LC-ωPBE-D3(BJ)/SMD//B3LYP-D4 with no outer waters predicts that the reaction of [Cd(H₂O)₇]²⁺ with HPO₄²⁻ in water to give [Cd(HPO₄)(H₂O)₅] and 2 H₂O (ligand, in any protonation state: phosphate) (remark: the same calculation in ωB97M-V/SMD missed its lab check; the method's mean absolute error on like measurements is 8.8 log units) has a binding constant expressed as log10 K at 25 °C of 11.6. PBE0-D3(BJ)/SMD//B3LYP-D4 with 12 explicit outer waters predicts that aqueous complex formation ([Ni(H₂O)₆]^2+ + C₆H₄NO₂^- = [Ni(C₆H₄NO₂)(H₂O)₄]^+ + 2 H₂O) (ligand, in any protonation state: picolinate) (remark: the same calculation in ωB97M-V/SMD missed its lab check; the method's mean absolute error on like measurements is 2.2 log units) has a binding constant expressed as log10 K at 25 °C of 10.8. ωB97M-V/SMD//B3LYP-D4 with 12 explicit outer waters plus a DLPNO-CCSD(T) correction found without them gives the aqueous-phase conversion of [Al(H₂O)₆]³⁺ to [Al(C₆H₄O₂)(H₂O)₄]⁺ by uptake of C₆H₄O₂²⁻ and loss of 2 H₂O (ligand, in any protonation state: catecholate) (remark: the same calculation in ωB97M-V/SMD missed its lab check; the method's mean absolute error on like measurements is 2.3 log units) a binding constant expressed as log10 K at 25 °C of 20.1. ωB97M-V/SMD//B3LYP-D4 with no outer waters gives the formation of dissolved [Cu(C₄H₄O₄)(H₂O)₅] from [Cu(H₂O)₆]²⁺ and C₄H₄O₄²⁻ in water with release of H₂O (ligand, in any protonation state: succinate) (remark: this method missed its lab check; the method's mean absolute error on like measurements is 8.1 log units) a binding constant expressed as log10 K at 25 °C of 15.1 and a Δ_rG° at 25 °C of -86.4 kJ mol⁻¹. DLPNO-CCSD(T)/CBS//B3LYP-D4 plus ωB97M-V/SMD solvation with no outer waters predicts that the inner-sphere complexation of [HfF₂(H₂O)₆]²⁺ with F⁻ in water to give [HfF₃(H₂O)₅]⁺ and H₂O (remark: the same calculation in ωB97M-V/SMD missed its lab check; the method's mean absolute error on like measurements is 9.5 log units; a structure keeps a stray imaginary mode) has a binding constant expressed as log10 K at 25 °C of 25.6. r²SCAN-D4/SMD//B3LYP-D4 with no outer waters predicts that the aqueous equilibrium [CoCl3(H2O)3]⁻ + Cl⁻ ⇌ [CoCl4]²⁻ + 3 H2O (remark: the same calculation in ωB97M-V/SMD missed its lab check; the method's mean absolute error on like measurements is 8.8 log units) has a binding constant expressed as log10 K at 25 °C of 10.6. r²SCAN-D4/SMD//B3LYP-D4 with no outer waters predicts that [Ru(NH₂OH)₂(H₂O)₄]^3+ + NH₂OH <=> [Ru(NH₂OH)₃(H₂O)₃]^3+ + H₂O (aqueous) (ligand, in any protonation state: hydroxylamine) (remark: the same calculation in ωB97M-V/SMD missed its lab check; the method's mean absolute error on like measurements is 8.8 log units) has a binding constant expressed as log10 K at 25 °C of 10.4. ωB97M-V/SMD//B3LYP-D4 with no outer waters gives [Ru(H₂O)₆]³⁺ + HO₂⁻ ⇌ [Ru(HO₂)(H₂O)₅]²⁺ + H₂O in water (ligand, in any protonation state: peroxide) (remark: this method missed its lab check; the method's mean absolute error on like measurements is 8.1 log units) a binding constant expressed as log10 K at 25 °C of 29.2 and a Δ_rG° at 25 °C of -166.7 kJ mol⁻¹. PBE0-D3(BJ)/SMD//B3LYP-D4 with 12 explicit outer waters predicts that the aqueous equilibrium [In(H2O)6]³⁺ + C5H7O2⁻ ⇌ [In(C5H7O2)(H2O)4]²⁺ + 2 H2O (ligand, in any protonation state: acetylacetonate) (remark: the same calculation in ωB97M-V/SMD missed its lab check; the method's mean absolute error on like measurements is 2.2 log units) has a binding constant expressed as log10 K at 25 °C of 12.5. ωB97M-V/C-PCM//B3LYP-D4 with no outer waters predicts that the aqueous equilibrium [Cd(H2O)7]²⁺ + C6H5N3 ⇌ [Cd(C6H5N3)(H2O)5]²⁺ + 2 H2O (ligand, in any protonation state: benzotriazole) (remark: the same calculation in ωB97M-V/SMD missed its lab check) has a binding constant expressed as log10 K at 25 °C of 1.9. PBE0-D3(BJ)/SMD//B3LYP-D4 with no outer waters gives the formation of the neutral aqueous complex [SnF₄(H₂O)₂] from [SnF₃(H₂O)₃]⁺ and F⁻ with release of H₂O (remark: the same calculation in ωB97M-V/SMD missed its lab check; the method's mean absolute error on like measurements is 8.8 log units) a binding constant expressed as log10 K at 25 °C of 24.5. ωB97M-V/C-PCM//B3LYP-D4 with no outer waters predicts that [Fe(C₂H₇NO)(H₂O)₅]^3+ + C₂H₇NO <=> [Fe(C₂H₈NO)₂(OH)₂(H₂O)₂]^3+ + H₂O (aqueous) (ligand, in any protonation state: ethanolamine) (remark: the same calculation in ωB97M-V/SMD missed its lab check) has a binding constant expressed as log10 K at 25 °C of 13.1.